Calculated properties

HISS predicts that amorphous InGaZnO4 with one O atom replaced by F (oxygen position formerly bound to one zinc atom at 2.16 Å and three indium atoms at 2.06, 2.21 and 2.24 Å) (remark: a learned potential made the glass; not checked against measurements; one site in one model) has an O vacancy filling energy relative to ½F2 (q = 0 empty, q = +1 filled, EF at the CBM, negative if exothermic) of -4.12 eV and an O vacancy filling energy relative to ½F2 (q = +2 empty, q = +1 filled, EF at the CBM, negative if exothermic) of -5.88 eV.

HISS predicts that the nitrogen-on-oxygen substitutional defect in amorphous indium-gallium-zinc oxide (In:Ga:Zn molar ratio of 2:1:1) (on the O site with neighbors Ga (1.86 Å), Ga (1.88 Å), Zn (2.10 Å) and In (2.14 Å) in the pristine host) (remark: a learned potential made the glass; not checked against measurements, and a related check on crystals missed; one site in one model) has an O vacancy filling energy relative to ½N2 (q = 0 empty, q = -1 filled, EF at the CBM, negative if exothermic) of -1.32 eV and an O vacancy filling energy relative to ½N2 (q = +2 empty, q = -1 filled, EF at the CBM, negative if exothermic) of -2.26 eV.

HSE06 (relaxed in HSE06) gives Cl on O's site in amorphous In-Ga-Zn oxide (In:Ga:Zn = 2:3:1) (at an O site originally bonded to Ga at 1.94 Å, Ga at 2.06 Å, In at 2.23 Å, In at 2.37 Å) (remark: a learned potential made the glass; not checked against measurements; one site in one model) an O vacancy filling energy relative to ½Cl2 (q = 0 empty, q = +1 filled, EF at the CBM, negative if exothermic) of -1.78 eV and an O vacancy filling energy relative to ½Cl2 (q = +2 empty, q = +1 filled, EF at the CBM, negative if exothermic) of -1.83 eV.

HISS predicts that the N dopant at the O site of amorphous In-Zn-O with cation ratio In:Zn = 5:1 (at an O site with original In–O bond lengths of 2.04, 2.11 and 2.15 Å) (remark: a learned potential made the glass; not checked against measurements, and a related check on crystals missed; one site in one model) has an O vacancy filling energy relative to ½N2 (q = 0 empty, q = -1 filled, EF at the CBM, negative if exothermic) of 0.61 eV and an O vacancy filling energy relative to ½N2 (q = +2 empty, q = -1 filled, EF at the CBM, negative if exothermic) of 0.38 eV.

HSE06 (relaxed in HSE06) gives the nitrogen-on-oxygen substitutional defect in amorphous indium-gallium-zinc oxide (In:Ga:Zn molar ratio of 2:1:3) (at an O site with original Zn–O bonds of 1.98 and 2.08 Å and In–O bonds of 2.17 and 2.22 Å) (remark: a learned potential made the glass; not checked against measurements, and a related check on crystals missed; one site in one model) an O vacancy filling energy relative to ½N2 (q = 0 empty, q = -1 filled, EF at the CBM, negative if exothermic) of 0.26 eV and an O vacancy filling energy relative to ½N2 (q = +2 empty, q = -1 filled, EF at the CBM, negative if exothermic) of 0.54 eV.

HSE06 hybrid DFT predicts that amorphous In2O3 with one O atom replaced by N (on a fourfold-coordinated O site with In neighbors at 2.12, 2.13, 2.26 and 2.36 Å in the defect-free host) (remark: a learned potential made the glass; not checked against measurements, and a related check on crystals missed; one site in one model) has an O vacancy filling energy relative to ½N2 (q = 0 empty, q = -1 filled, EF at the CBM, negative if exothermic) of 0.94 eV and an O vacancy filling energy relative to ½N2 (q = +2 empty, q = -1 filled, EF at the CBM, negative if exothermic) of 1.40 eV.

DD-PBE0 predicts that the F dopant at the O site of amorphous In-Ga-O with cation ratio In:Ga = 3:1 (O site originally coordinated by Ga (1.95 Å) and three In (2.14, 2.26 and 2.45 Å)) (remark: a learned potential made the glass; not checked against measurements; one site in one model) has an O vacancy filling energy relative to ½F2 (q = 0 empty, q = +1 filled, EF at the CBM, negative if exothermic) of -4.41 eV and an O vacancy filling energy relative to ½F2 (q = +2 empty, q = +1 filled, EF at the CBM, negative if exothermic) of -4.62 eV.

HISS gives Cl on O's site in amorphous In-Ga-Zn oxide (In:Ga:Zn = 3:1:1) (at an O site originally bonded to In at 2.06 Å, In at 2.06 Å, In at 2.17 Å) (remark: a learned potential made the glass; not checked against measurements; one site in one model) an O vacancy filling energy relative to ½Cl2 (q = 0 empty, q = +1 filled, EF at the CBM, negative if exothermic) of -1.74 eV and an O vacancy filling energy relative to ½Cl2 (q = +2 empty, q = +1 filled, EF at the CBM, negative if exothermic) of -2.82 eV.

HISS gives the F dopant at the O site of amorphous Ga-Zn-O with cation ratio Ga:Zn = 1:5 (on a fourfold-coordinated O site with Zn neighbors at 1.93, 1.95, 1.95 and 2.02 Å in the defect-free host) (remark: a learned potential made the glass; not checked against measurements; one site in one model) an O vacancy filling energy relative to ½F2 (q = 0 empty, q = +1 filled, EF at the CBM, negative if exothermic) of -3.89 eV and an O vacancy filling energy relative to ½F2 (q = +2 empty, q = +1 filled, EF at the CBM, negative if exothermic) of -6.59 eV.

HISS gives F on O's site in amorphous Ga-Zn oxide (Ga:Zn = 2:1) (at an O site originally bonded to Ga at 1.87 Å, Ga at 1.90 Å, Ga at 1.94 Å) (remark: a learned potential made the glass; not checked against measurements; one site in one model) an O vacancy filling energy relative to ½F2 (q = 0 empty, q = +1 filled, EF at the CBM, negative if exothermic) of -3.51 eV and an O vacancy filling energy relative to ½F2 (q = +2 empty, q = +1 filled, EF at the CBM, negative if exothermic) of -5.55 eV.